Calculated properties

r2SCAN predicts that Pb2Ge3C (Cm) (remark: without LO-TO splitting) has a highest Γ-point phonon frequency of 602 cm-1.